Simulation summary

Calculations on CH₃OH adsorbed on the Rh(111) surface with RPBE//rev-vdW-DF2 (remark: the same calculation in rev-vdW-DF2 missed its lab check) yield an energy of adsorption (negative = exothermic) of -0.03 eV and a formation energy relative to CH₄(g), H₂O(g) and H₂(g) of 1.26 eV. With LAK with a full core hole on r2SCAN geometries, we obtain for an O atom (neighbours Ga at 1.82 Å (which has 4 O), In at 2.13 Å (6 O), In at 2.28 Å (6 O)) in amorphous indium-gallium oxide (3:1 In:Ga) (pristine, quenched model 3, 1 eV broadening, energies calibrated against the measured ZnO peak) (remark: not checked against measurements; a learned potential made the glass) an O K-edge absorption cross section at the 1st of 2 peaks of 0.95 Mb and a peak absorption cross section at the oxygen K edge (2nd peak out of 2) of 0.86 Mb. With HISS, we obtain for V_O + NH near the interface of a-SiO₂ on a-InGaZnO₄ (model no. 2) (0.5 Å deep in a-InGaZnO₄, measured from interface 1) (remark: one site in one model; includes a wider rearrangement of the stack; a lower structure may be missing; not checked against measurements) an energy required to remove the bound NH as a free radical with the electron chemical potential at mid-gap of amorphous InGaZnO₄ of 2.37 eV. Calculations on one Cl atom on free-standing pristine monolayer h-BN (at the transition state for passing through) with rev-vdW-DF2 on r2SCAN+rVV10 geometries (remark: bonds of the sheet break open) yield a total spin moment Ms of 1 μ_B. Calculations on C on O's site next to interstitial Li in α-quartz SiO2 (P3221) (charge 0, C1 symmetry, local vibrational mode: the highest of 2 found about its light atoms, in a phonon gap) with r2SCAN (remark: its lab check passed, but had no case like this; further local modes may be missing) yield a harmonic vibrational wavenumber of 973 cm-1 and a harmonic vibrational wavenumber after ¹²C → ¹³C isotopic substitution of the defect's C of 944 cm-1. Calculations on monoclinic HfO₂ (P21/c) alloyed with Y and Nb at 6.25% and 6.25% of the metal sites, respectively (epitaxial constraint: polar phase (001), biaxial strain 0%, orientation of lowest energy for this phase, 1 SQS, Hf₂₈Y₂Nb₂O₆₄) with r2SCAN+rVV10 (remark: not checked against measurements) yield a calculated energy band gap (counting any defect levels) of 3.57 eV. With ωB97M-V//ωB97X-D3(BJ), we obtain for gaseous GeFI3 (name: fluorotriiodogermane) a contribution of iodine 5p atomic orbitals to the molecular orbital holding the excess electron in the relaxed anion of 63 %, a contribution of germanium 4s atomic orbitals to the molecular orbital holding the excess electron in the relaxed anion of 27 %, a contribution of germanium 4p atomic orbitals to the molecular orbital holding the excess electron in the relaxed anion of 5 % and a root-mean-square orbital radius r_rms of the excess electron (relaxed anion) of 2.8 angstrom. With RPBE//rev-vdW-DF2, we obtain for the elementary step BH₂Cl* + * → BH₂* + Cl* on Ni(111) a forward barrier Ea,fwd, referenced to the adsorbed reactant of 0.31 eV and an energy of the activated complex relative to the reactant in the gas phase of -0.74 eV. Calculations on an adatom of O on free-standing monolayer ZrNCl (β) with dielectric-dependent range-separated hybrid r2SCAN yield a charge state with the lowest formation energy at midgap EF of 0.00 e, a highest thermodynamically stable charge state of 0.00 e and a q_min (stable charge states) of -2 e. With HSE06, we obtain for a Cl substitutional on C in 4H-SiC (4H polytype, charge 0, spin 1/2, on the hexagonal site of C, about Cs symmetry, nucleus: C with 4 Si at 1.88 to 1.89 Å, 4.38 Å from the atom with the most spin, mean of 2 alike) an A_iso(¹³C) of 20.4 MHz, an anisotropic ¹³C HFC A_aniso (A∥ = A_iso + 2A_aniso) of 1.55 MHz, a net unpaired spin inside the atomic Voronoi polyhedron of 0.016 electrons, a s-projected spin magnetization within the atom's PAW sphere of 0.003 electrons and a net p-electron spin within the atom's projector augmented-wave sphere of 0.009 electrons. With ωB97M-V/C-PCM//B3LYP-D4, we obtain for the breaking of the Ge-O bond in a cluster model of GeO₂, Ge(OGeH₃)(OH)₂-OGeH₃, on reaction with HF in the aqueous phase (with 3 extra explicit water molecules and 1 M etchant, via an associative route) (remark: this method missed its lab check) a Gibbs free energy of the reactant complex relative to the separated reactants at 25 °C of 19.5 kJ/mol, a Gibbs free energy of the first transition state (Ge-F bond formation and 2 H transfers) relative to the separated reactants at 25 °C of 46.5 kJ/mol, a relative Gibbs energy of intermediate 1 (adduct, 25 °C, separated reactants = 0) of 14.3 kJ/mol, a ΔG(separated reactants → TS2) at 25 °C (H transfer) of 23.8 kJ/mol, a Gibbs free energy of the second intermediate (adduct) relative to the separated reactants at 25 °C of -2.5 kJ/mol and a Gibbs free energy of TS3 (Ge-O bond cleavage) relative to the separated reactants at 25 °C of 18.6 kJ/mol. Calculations on a free-standing 1.18 nm thick (001) film of NbAs (I41md) (8 atomic layers, unlike faces with the top one Nb-terminated, with 8.3 H atoms/nm² adsorbed in an ordered layer on the top face, 300 K, current along the more conductive in-plane <100> axis) with r2SCAN (remark: not checked against measurements; magnetic here, unlike the bulk, perhaps spuriously; functionals differ widely on its moments) yield a ballistic conductance per unit width at E − EF = -0.2 eV of 6.95 G₀/nm, a ballistic conductance per unit width at E − EF = -0.1 eV of 6.44 G₀/nm, a ballistic conductance per unit width at E − EF = +0.1 eV of 4.55 G₀/nm and a ballistic conductance per unit width at E − EF = +0.2 eV of 4.53 G₀/nm. With scalar-relativistic r2SCAN, we obtain for a pair of neutral Br and Pd atoms in vacuum (lowest electronic state found, unrestricted calculation) a ⟨S**2⟩ at r = 0.3 Å of 0.75, a ⟨S**2⟩ at r = 0.35 Å of 1.75, a ⟨S**2⟩ at r = 0.4 Å of 0.75, a ⟨S**2⟩ at r = 0.45 Å of 0.75, a ⟨S**2⟩ at r = 0.5 Å of 0.75 and a ⟨S**2⟩ at r = 0.6 Å of 0.75. With r2SCAN+rVV10, we obtain for the reaction O-H* + HfCp(NMe2)3 → O-Hf(C5H5)(NMe2)2* + HNMe2 (HfCp(NMe2)3 = (cyclopentadienyl)tris(dimethylamido)hafnium) at a full inhibitor layer of aniline (bound by aniline + OH* → C6H6N* + H2O; 4.2 per nm²) on a-HfO₂ slab with 6.7 surface OH per nm² (1.19 nm² periodic slab model) (remark: not checked against measurements; a spectator ligand has slipped on or left its metal; a surface atom is drawn up, over an unknown barrier; one patch of a glass that a learned potential made) a ΔE_rxn (separated reactants → adsorbed products) of 0.95 eV. With r2SCAN+rVV10, we obtain for Hf(NEtMe)4 adsorbed on bare Co(0001) (coverage 0.68 per nm², intact) a shortest adsorbate–surface Hf–Co distance of 3.03 angstrom, a shortest adsorbate–surface N–Co distance of 2.14 angstrom, a maximum adsorption-induced Hf–N bond length change of 0.102 angstrom, a maximum adsorption-induced C–N bond length change of 0.026 angstrom and a maximum adsorption-induced C–H bond length change of 0.016 angstrom. With HSE06-D3(BJ)//r2SCAN+rVV10, we obtain for the reaction Zr(CH3)3* + F* + CH4(g) → Zr(CH3)4* + HF(g) at a top Zr atom (originally bonded to 6 F) on β-ZrF₄ (-111) facet (in-plane supercell area: 1.80 nm2) (remark: not checked against measurements) a ligand-uptake reaction energy of 3.55 eV. With r2SCAN, we obtain for the Mn-decorated Σ5 (210)[001] symmetric tilt grain boundary in bcc Mo (solute concentration per unit boundary area: 1.13 nm⁻²) (remark: this method missed its lab check) a strongest-binding-site segregation energy, relative to the most stable site in bulk Mo (negative if bound) of -0.46 eV. With LAK on r2SCAN geometries, we obtain for tetragonal SnO₂ (P42/mnm) with 4.17% of the Sn atoms replaced by W (1.1×10²¹ cm⁻³) (periodic dopants in charge state q = 0, undoped lattice parameters from r2SCAN, w/o SOC) (remark: the same calculation in HSE06 missed its lab check; dopant states pin the Fermi level, so the carrier count is an estimate) a calculated change in the gap between the host-like VBM and CBM on doping of 0.118 eV. With LC-ωPBE-D3(BJ)/SMD//B3LYP-D4, we obtain for the aqueous oxidation of the Si-Si bond of SiH2(OH)-SiH2PH2 (a cluster model of phosphorus-doped silicon) by HO2⁻ (3 further explicit waters, etchant at 1 mol/L, multistep oxidation) (remark: this method missed its lab check) a Gibbs free energy of the reactant complex relative to the separated reactants at 25 °C of -13.3 kJ/mol, a Gibbs energy of activation Δ‡G for TS1 measured from the isolated reactants (formation of the Si-O bond, 25 °C) of 24.5 kJ/mol, a ΔGIM relative to the sum of the isolated reactants (adduct intermediate, T = 25 °C) of 1.3 kJ/mol, a second transition-state free energy at 25 °C for silicon–oxygen bond formation with hydrogen transfer and cleavage of the Si–Si and O–O bonds, referenced to infinitely separated reactants of 35.5 kJ/mol and a relative Gibbs energy of the post-reaction complex (25 °C, separated reactants as zero) of -531.4 kJ/mol. Calculations on polar Pca2₁ ZrO₂ with cation-site fractions of 6.25% Y and 6.25% Ta ((001) film, -2% biaxial strain, one Zr₂₈Y₂Ta₂O₆₄ SQS, lowest-barrier unconstrained switching path found, 32 f.u.) with r2SCAN+rVV10 yield a volume per cation site at the transition state of 33.15 Å^3 and a calculated energy band gap (at the transition state) of 4.18 eV. Calculations on polar Pca2₁ Hf₀.₅Zr₀.₅O₂ containing La on 12.5% of cation sites together with compensating O-site vacancies on 3.12% of O sites (unstressed, one Hf₁₄Zr₁₄La₄O₆₂ SQS, +P to −P along the lowest unconstrained path located, 32 f.u. switched) with r2SCAN+rVV10 yield a volume per cation site at the transition state of 35.18 Å^3 and a calculated energy band gap (at the transition state) of 3.85 eV. Calculations on the junction with 4 atomic layers of NaCl-type TiN(001) sandwiched between bcc Mo(110) electrodes (bottom layer first, near-coincidence cell with 7, 5 and 7 surface unit cells, strain no more than 2.6%, twist angles between neighbouring crystals' close-packed directions θ1 = 9°, θ2 = 9°) with PBEsol (remark: the same calculation in r2SCAN missed its lab check; an idealized interface) yield an interface work of adhesion, TiN/top Mo of 2.99 J/m². With r2SCAN + spin-orbit coupling + Boltzmann transport with a constant mean free path, we obtain for PdZr₂Sb₃ (P-4m2, #115) (r2SCAN lattice parameters and atomic positions) (remark: the same calculation in r2SCAN missed its lab check; so anisotropic that a polycrystal's value can lie far from the mean) an apparent carrier concentration from the magnitude of the mean Hall coefficient at 295 K of 1.65 ×10²² cm⁻³ and a μH/λ at 295 K (mean free path λ in nm) of 1.82 cm²/Vs. With ωB97M-V/SMD//B3LYP-D4 with 12 explicit outer waters, we obtain for the uptake of one C₆H₆O₂ molecule by [Ti(OH)₄(H₂O)₂](aq) to produce [Ti(C₆H₄O₂)(OH)₂(H₂O)₂](aq) with loss of 2 H₂O (ligand, in any protonation state: catecholate) (remark: not checked against measurements, and ωB97M-V/SMD's mean absolute error on binding constants is 1.8 log units) a log10 equilibrium constant (25 °C) of 6.3 and a ΔG°_rxn(25 °C) of -35.9 kJ/mol.